CsSnP (space group P3m1) was studied in optB88-vdW, where its ρ equals 4.59 g cm⁻³.
Cs2AuC6 (space group P-3m1) was studied in GGA-PBE, where its cell volume per atom equals 20.1 Å³/atom.
Be2AlAsSe2 (space group Imm2) was studied in r²SCAN+rVV10, where its ρ equals 4.05 g cm⁻³, its E_hull (compound itself excluded from the hull) equals 63 meV per atom and its cohesive energy of the solid equals 4.10 eV per atom.
Within rev-vdW-DF2, La2TeI2 (space group R-3m) is found to have a calculated band gap Eg of 0.00 eV.